DFT results

Formula; System; Functional; Remark; Activation barrier (largest rise from a minimum to a saddle) [eV]; Transition-state energy (relative to the separated reactants) [eV]; Reverse barrier (from the adsorbed products) [eV]; Overall barrier (largest rise from any state to a later one, desorption included) [eV]
silanol-terminated SiO2(101) in the α-cristobalite structure, αOH = 4.9 OH/nm² (single silanols only); "reaction O-GeCl3* + Sb(SiMe3)3 → O-GeCl2(Sb(SiMe3)2)* + SiMe3Cl (ligand swap with a co-reactant; following O-H* + GeCl4 → O-GeCl3* + HCl; the grafted Ge is bonded to one O of the surface), surface cell area 1.63 nm²"; RPBE//r²SCAN+rVV10; not checked against measurements; 0.91; 1.13; 1.75; 1.13